First-principles data

With HSE06, we obtain for InAlTe3 (space group Cc) a calculated minimum direct energy gap of 1.86 eV.